Calculated properties

We ran a mean-field microkinetic model on optB88-vdW//rev-vdW-DF2 (worse than guessing on published processes) on Ir thermal ALD on Ir(100) with Ir(CH₂CHCH₂)(CO)₃ as the precursor and HCOOH as the co-reactant (doses: 10 Pa for 2 s then 100 Pa for 10 s, with 5 s purges) (remark: this model missed its lab check; the precursor already loosens a ligand as it lands; the model has no sink for the precursor's carbon, so any that stays limits growth; no growth of Ir, with solid C favoured; that may be false, as this functional puts deposition too far uphill) and found that its net Ir gain per ALD cycle at a substrate temperature of 100 °C is 0.00 atoms/nm².